DFT results

Mg1 Pd8 (space group I4/mmm) by r²SCAN+SOC (remark: doubtful: it includes the strain energy of another functional's geometry) => formation energy -0.23 eV atom⁻¹
MgNi2In4 (space group R-3m), Co substituting for Ni, 1 in 8 by HSE => density of electronic states g(E) within roughly 0.4 eV on either side of the Fermi level 0.405 states/eV per atom
CdHg2S3 (space group Cc) by Stillinger-Weber (force field) => Debye temperature ΘD from the average sound velocity 237.4 K
Bi2 In1 Ti5 (space group C2/c), neutral In_Bi defect, 32-atom cell, from the pure elements by HSE (remark: doubtful: it includes the strain energy of another functional's geometry) => formation enthalpy 0.37 eV
FeCoPt (space group Imm2) by EAM (force field) => volume per atom 12.1 Å³ per atom
Zr3C2 (space group R-3m), neutral Zr vacancy (6-fold site), 35-atom cell by r²SCAN => density of electronic states g(E) within roughly 0.4 eV on either side of the Fermi level 0.567 states/eV per atom
C6 Hf5 Sc1 (space group C2/m) by HSE (remark: doubtful: it includes the strain energy of another functional's geometry) => formation energy -0.94 eV atom⁻¹
Ni6ZnGa8 (space group R-3) by GGA-PBEsol => elastic stiffness constant C33 309.9 GPa, elastic stiffness constant C44 64.73 GPa, polycrystalline Poisson's ratio ν (Hill average) 0.292, polycrystalline longitudinal elastic wave velocity vl 5.415 km s⁻¹, aggregate shear-wave velocity VS 2.935 km s⁻¹, Debye temperature ΘD from the average sound velocity 409.9 K
Pt5 Se6 Te4 (space group P-1) by r²SCAN+rVV10 => density of electronic states g(E) within roughly 0.4 eV on either side of the Fermi level 0.320 states/eV per atom
Mg3 O6 W1 (space group P2_1/c) by HSE => formation energy -2.53 eV atom⁻¹
Fe1 Mn1 Si2 (space group P4/mmm), neutral Mn_Si defect, 32-atom cell by r²SCAN+rVV10 => spin polarisation near the Fermi level -29.57 %, net magnetic moment of the simulation cell (spin only) 7.912 Bohr magnetons, largest on-site spin moment 2.636 Bohr magnetons
Ga2 O4 Zn1 (space group Imma), neutral Vac_Ga defect (4-fold site), 28-atom cell by GGA-PBEsol => net magnetic moment of the simulation cell (spin only) 3 Bohr magnetons, largest on-site spin moment 0.498 Bohr magnetons